DFT results

compound, symmetry, system, theory, remark, ¹⁷⁷Hf principal hyperfine coupling constant (smallest in magnitude) [MHz], ¹⁷⁷Hf principal hyperfine coupling constant (middle by magnitude) [MHz], ¹⁷⁷Hf principal hyperfine coupling constant (largest in magnitude) [MHz]
ordered Hf0.5Zr0.5O2, "Pc, no. 7", "Al-F pair (Al_Zr–F_O), polar orthorhombic phase, Hf and Zr in alternate (001) planes, charge +1, spin 1/2, on the O site with 2 Hf and 1 Zr at a mean 2.11 Å, about C1 symmetry, nucleus: Hf with 7 O at 2.05 to 2.29 Å, 3.64 Å from the atom with the most spin", HSE06, "a lower, rearranged state exists; the isotropic part lacks core polarization", -3.30, -4.24, -4.34